Computed values

| crystal | space group | system | method | remark | result |
|---|---|---|---|---|---|
| Cl6 Cs1 Sn1 Y1 | P312, #149 | -0.75% biaxial strain in the (0001) plane | r2SCAN meta-GGA | - | energy relative to the unstrained cell 0.306 meV/atom; mean in-plane stress, positive in tension -0.183 GPa |
| Ga2 Se2 Te1 | I41md, #109 | -0.5% uniaxial strain along [001] | GGA-PBEsol | - | energy relative to the unstrained cell 0.081 meV/atom; uniaxial stress, positive in tension -0.185 GPa |
| Al2CO (aluminum monoxycarbide) | R-3m, #166 | +3% biaxial strain in the (11-20) plane | GGA-PBEsol | - | energy relative to the unstrained cell 21.86 meV/atom; mean in-plane stress, positive in tension 11.00 GPa |
| zinc-blende CdTe | F-43m | +2% biaxial strain in the (110) plane, other dimensions held | r2SCAN meta-GGA | - | energy relative to the unstrained cell 7.810 meV/atom; mean in-plane stress, positive in tension 1.694 GPa |
| H6 Mg2 Sr1 | P-31m, #162 | -1.5% biaxial strain in the (11-20) plane | GGA-PBEsol | - | energy relative to the unstrained cell 1.272 meV/atom; mean in-plane stress, positive in tension -0.975 GPa |
| S5 Se1 Sr6 | C2/m, #12 | +2.25% biaxial strain in the (001) plane, other dimensions held | HSE06 hybrid DFT | doubtful: two programs disagree under PBEsol | energy relative to the unstrained cell 9.945 meV/atom |
| Ag1 Al3 As2 Te2 | P-4m2, #115 | +0.8% biaxial strain in the (100) plane | GGA-PBEsol | - | energy relative to the unstrained cell 1.163 meV/atom; mean in-plane stress, positive in tension 0.885 GPa |
| Ti10CdIn | C2/m | -3% uniaxial strain along [100] | PET-OMAD-S (machine-learned potential) | doubtful: it relaxed to a cell whose proportions differ from the given one's by over 8% | energy relative to the unstrained cell 1.518 meV/atom; uniaxial stress, positive in tension -1.093 GPa |
| ZrO2 | P42/nmc | +4.5% shear strain between [100] and [001] | PET-OMat-S+D3(BJ) (machine-learned potential) | - | energy relative to the unstrained cell 2.173 meV/atom; shear stress 1.302 GPa |
| Mg2Cd3SeTe4 | R3m | +1.6% biaxial strain in the (10-10) plane | r2SCAN meta-GGA | - | energy relative to the unstrained cell 3.233 meV/atom; mean in-plane stress, positive in tension 0.968 GPa |
| Cu2 S3 Si1 | Imm2, #44 | -0.75% biaxial strain in the (010) plane | MACE-MPA-0 (machine-learned potential) | - | energy relative to the unstrained cell 0.865 meV/atom; mean in-plane stress, positive in tension -1.048 GPa |
| In4NPAs2 | P3m1 | +3% biaxial strain in the (10-10) plane, other dimensions held | GFN1-xTB (tight binding) | - | energy relative to the unstrained cell 17.20 meV/atom; mean in-plane stress, positive in tension 3.445 GPa |